- CaSi7N10 (Pc), (100) surface: r2SCAN+rVV10 (remark: may be polar) γ_surf 2.3 J/m2
- CuCd2AlS4 (112) (I-4): DFT (r2SCAN) γ_surf 0.6 J/m2
- S (elemental sulfur) (R-3), (10-11) surface plane: r2SCAN+rVV10 γ_surf 0.1 J/m2
- CrB-type strontium monogermanide (010) (Cmcm): DFT (r2SCAN) γ_surf 0.4 J/m2
- Ti2Cu (103) (I4/mmm): DFT (r2SCAN) γ_surf 2.1 J/m2
- IrCuB (101) (Fdd2): DFT (r2SCAN) γ_surf 1.9 J/m2
- ordered Mg0.25Cd0.75S (331) (P-43m): r2SCAN+rVV10 γ_surf 0.8 J/m2
- WFeB (001) (Pnma): DFT (r2SCAN) γ_surf 3.2 J/m2
- beta-lead(II) tellurite (101): DFT (r2SCAN) (remark: may be polar) γ_surf 0.4 J/m2
- InAs2Se6 (021) (C2/c): r2SCAN+rVV10 γ_surf 0.2 J/m2
- ZrNi3Zn9 (021) (C2/m), ISPIN = 1: DFT (r2SCAN) γ_surf 1.5 J/m2
- Sr2Sn (112) (Pnma): DFT (r2SCAN) γ_surf 0.6 J/m2
- rhombohedral lanthanum nickel manganese oxide (10-11) (R-3): DFT (r2SCAN) γ_surf 1.6 J/m2
- Pt2Cu (001) (Pnma): DFT (r2SCAN) γ_surf 1.7 J/m2
- Li2SrZn2Si2 (0001) (R-3m): DFT-PBEsol γ_surf 0.5 J/m2
- Ta2Pd3Se8 (100) (Pbam): DFT (r2SCAN) γ_surf 0.2 J/m2